Computed values

| compound | space group | system | theory | remark | total magnetic moment per atom [μB/atom] |
|---|---|---|---|---|---|
| CmAs (001) | Fm-3m | 11.6 Å film | HISS | - | 3.50 |
| Nb2Co3Ag (010) | Ama2 | 4.1 Å film | r2SCAN meta-GGA | - | 0.76 |
| WIr3Co2 (110) | C2/m | 7.6 Å film | r2SCAN meta-GGA | - | 0.72 |
| TmAu2 (001) | I4/mmm | 4.5 Å film | PBEsol+SOC | - | 0.38 |
| Fe3Al4 (100) | I4/mmm | 5.9 Å film | HISS | doubtful: the cells may be in different spin or electronic states, so their differences needn't come from the stated change | 1.08 |
| CoInAgCu2 | Cmcm | - | PBEsol+SOC | - | 0.32 |
| Co8ZnCdSi6 | R3 | - | DFT (PBEsol) | - | 0.19 |
| Cr3Pd2 (110) | I4/mmm | 5.9 Å film | r2SCAN meta-GGA | doubtful | 0.81 |